crystal, symmetry, system, method, remark, result
Ta2C, P-3m1, "Zr migration by the vacancy mechanism, on Ta's site, paired with a vacancy of Ta, rich limits set by the pure elements or spontaneous vacancies, ignoring other compounds", optB86b-vdW on r²SCAN geometries, the same calculation in r2SCAN missed its lab check; diffusion in real samples may be far faster, "activation energy of diffusion with equilibrium vacancies, Ta-rich 8.61 eV; activation energy of diffusion with equilibrium vacancies, C-rich 7.61 eV"
iridium monosilicide (IrSi), "Pnma, orthorhombic", "vacancy-mediated Ca diffusion, Si-site species + V_Si pair, cell setting b < a < c, chemical-potential range cut off by elemental precipitation or spontaneous vacancies, stability against other compounds not imposed", RPBE on r²SCAN geometries, "the same calculation in r2SCAN missed its lab check; the whole cell distorts, so it may depend on the cell's size; may not be converged with the cell's size; an upper bound; diffusion in real samples may be far faster", "activation energy of diffusion with equilibrium vacancies, Ir-rich 2.23 eV; activation energy of diffusion with equilibrium vacancies, Si-rich 3.56 eV"
rhodium aluminide (RhAl), "Pm-3m, cubic", "vacancy-mediated Ru diffusion, substitutional on the Rh site, paired with a Rh vacancy, chemical potentials limited by the elemental phases or spontaneous vacancy formation, competing compounds neglected", optB86b-vdW on r²SCAN geometries, the same calculation in r2SCAN missed its lab check; diffusion in real samples may be far faster, "activation energy of diffusion with equilibrium vacancies, Rh-rich 5.66 eV; activation energy of diffusion with equilibrium vacancies, Al-rich 3.93 eV"
osmium (Os), "P63/mmc, hexagonal", "vacancy-mediated Ni diffusion, substitutional on the Os site, paired with V_Os", DFT-r2SCAN, this method missed its lab check on differences between solutes, "E_a for diffusion, equilibrium c_v 5.87 eV; activation energy for diffusion with a frozen-in vacancy concentration 2.60 eV"
Al3Ru2, "I4/mmm, tetragonal", "vacancy-mediated In diffusion, substitutional on the Ru site, paired with a Ru vacancy, chemical potentials limited by the elemental phases or spontaneous vacancy formation, competing compounds neglected", optB86b-vdW on r²SCAN geometries, the same calculation in r2SCAN missed its lab check; an upper bound; diffusion in real samples may be far faster, "activation energy of diffusion with equilibrium vacancies, Ru-rich 5.26 eV; activation energy of diffusion with equilibrium vacancies, Al-rich 3.59 eV"
niobium nitride (NbN), "P-6m2, hexagonal", "vacancy-mediated Ag diffusion, substitutional on the N site, paired with a N vacancy, chemical potentials limited by the elemental phases or spontaneous vacancy formation, competing compounds neglected", PBEsol on r²SCAN geometries, the same calculation in r2SCAN missed its lab check; an upper bound; diffusion in real samples may be far faster, "activation energy of diffusion with equilibrium vacancies, Nb-rich 3.99 eV; activation energy of diffusion with equilibrium vacancies, N-rich 6.65 eV"
Ni2Al3, P-3m1, "Ru migration by the vacancy mechanism, on Ni's site, paired with a vacancy of Ni, rich limits set by the pure elements or spontaneous vacancies, ignoring other compounds", PBEsol on r²SCAN geometries, "the same calculation in r2SCAN missed its lab check; the whole cell distorts, so it may depend on the cell's size; diffusion in real samples may be far faster", "activation energy of diffusion with equilibrium vacancies, Ni-rich 4.57 eV; activation energy of diffusion with equilibrium vacancies, Al-rich 3.01 eV"
pentatitanium trisilicide (Ti5Si3), "P63/mcm, hexagonal", "vacancy-mediated Hf diffusion, substitutional on the Ti site, paired with a Ti vacancy, chemical potentials limited by the elemental phases or spontaneous vacancy formation, competing compounds neglected", PBEsol on r²SCAN geometries, the same calculation in r2SCAN missed its lab check; a structure wasn't relaxed in its final electronic state; diffusion in real samples may be far faster, "activation energy of diffusion with equilibrium vacancies, Ti-rich 5.87 eV; activation energy of diffusion with equilibrium vacancies, Si-rich 4.53 eV"
ditungsten carbide (W2C), "P-31m, trigonal", "vacancy-mediated Ge diffusion, substitutional on the W site, paired with a W vacancy, chemical potentials limited by the elemental phases or spontaneous vacancy formation, competing compounds neglected", PBEsol on r²SCAN geometries, the same calculation in r2SCAN missed its lab check; diffusion in real samples may be far faster, "activation energy of diffusion with equilibrium vacancies, W-rich 3.74 eV; activation energy of diffusion with equilibrium vacancies, C-rich 3.64 eV"
molybdenum disilicide (MoSi2), "I4/mmm, tetragonal", "vacancy-mediated Ca diffusion, substitutional on the Si site, paired with a Si vacancy, chemical potentials limited by the elemental phases or spontaneous vacancy formation, competing compounds neglected", optB86b-vdW on r²SCAN geometries, the same calculation in r2SCAN missed its lab check; may not be converged with the cell's size; diffusion in real samples may be far faster, "activation energy of diffusion with equilibrium vacancies, Mo-rich 1.90 eV; activation energy of diffusion with equilibrium vacancies, Si-rich 2.59 eV"
silver (Ag), "Fm-3m, cubic", "vacancy-mediated Fe diffusion, substitutional on the Ag site, paired with V_Ag", optB86b-vdW on r²SCAN geometries, the same calculation in r2SCAN missed its lab check on differences between solutes, "E_a for diffusion, equilibrium c_v 1.72 eV; activation energy for diffusion with a frozen-in vacancy concentration 0.78 eV"
vanadium nitride (VN), "P-6m2, hexagonal", "vacancy-mediated Na diffusion, substitutional on the V site, paired with a V vacancy, chemical potentials limited by the elemental phases or spontaneous vacancy formation, competing compounds neglected", DFT-r2SCAN, this method missed its lab check; a structure wasn't relaxed in its final electronic state; diffusion in real samples may be far faster, "activation energy of diffusion with equilibrium vacancies, V-rich 6.66 eV; activation energy of diffusion with equilibrium vacancies, N-rich 3.95 eV"